compound & symmetry & case & method & remark & result \\
\hline
MgAl2Se2S2 & P2 & - & DFT (PBEsol) & - & mean clamped-ion dielectric constant 5.209; isotropically averaged refractive index n(λ → ∞) 2.282 \\
LaCuZnAl2 & I-4m2 & - & DFT (PBEsol) & - & ab-plane ρ × λ 13.72 10⁻¹⁶ Ω m²; ρ_0λ along c 11.46 10⁻¹⁶ Ω m²; ν (Hill average) 0.414 \\
Al₂In₃N₂P₃ & R3m, no. 160 & -1.2% uniaxial strain parallel to [11̄00] & r2SCAN meta-GGA & - & a 3.762 Å; cell parameter along the c axis 46.55 Å; volumetric mass density 4.496 g/cm^3; average nearest-neighbor distance 2.211 Å; distance from aluminum to the closest atom in its first coordination shell 1.870 Å; largest Al–ligand distance in the first coordination shell 2.346 Å \\
Mg2PbSnS4 & P2/m & - & r2SCAN meta-GGA & doubtful & electron effective mass 0.33 m_0 \\
Sc₂InN (scandium indium nitride) & R3̄m, no. 166 & - & TM & - & heat of formation -1.25 eV/atom \\
magnesium tin nitride & I4̄2d, no. 122 & -2% uniaxial strain parallel to [100] & PET-MAD-S 1.6 (machine-learned potential) & - & cell volume per atom 13.9 Å³ per atom \\
Cd₂Pb₃S₃Te₂ & R3m, no. 160 & - & HSE03+SOC & - & computed band gap 0.70 eV \\
PdLi₂F₃Cl & Amm2, no. 38 & - & HSE06 hybrid DFT & - & cell volume per atom 14.3 Å³ per atom \\